MACE-MPA-0 (machine-learned potential) run on tetragonal RuCuAl4 in #129, Mn on the Ru site (MnRu), 1 out of 4 finished: substitution energy = 1.49 eV
DFT (PBE) run on WMn2Sn in Fm-3m finished: density of states within about 0.4 eV of the Fermi level = 0.517 states/eV per atom
DFT-LDA run on cubic ordered Al0.75In0.25N in #215, Cd on the In site (CdIn), 1 out of 4 (remark: doubtful: it includes the strain energy of another functional's geometry) finished: substitution energy = 2.54 eV
DFT (PBEsol) run on 4H-Ge, (0001) surface plane, 13.2 Å thick hydrogen-passivated film finished: distance between the film's outermost nuclei other than H = 10.58 Å, shortest distance between two atoms other than H = 2.447 Å
r2SCAN meta-GGA run on ZnGaAlO4 in Imma, Li substituting for Zn, 1 in 4 finished: calculated widest gap near the Fermi level = 4.215 eV, calculated gap between filled and empty levels = 0.000 eV
DFT (PBE) run on monoclinic Fe2CoNi in #8 finished: volume = 11.4 Å³ per atom
PET-OMAD-S (machine-learned potential) run on monoclinic ordered AsSbSe1.5Te1.5 in #8 (remark: doubtful: it includes the strain energy of another functional's geometry) finished: formation energy = -0.07 eV per atom
DFT-LDA run on tetragonal ordered Ge0.75Si0.25 in #115 finished: volume = 21.2 Å³ per atom
DFT-LDA run on Hf3S5Se, As substituting for S (site 1 of 2) in a sheet, 5% As (remark: doubtful) finished: work function = 6.25 eV
HSE03 run on InP, (110)-cut slab, ≈8-Å-thick layer finished: calculated smallest direct gap = 1.867 eV
DFT (PBEsol) run on MnCuCdAl in P4mm finished: volume = 14.3 Å³ per atom
PET-OMAD-S (machine-learned potential) run on L12 NbZn3, Al on the Zn site (AlZn), 1 out of 24 finished: substitution energy = -0.55 eV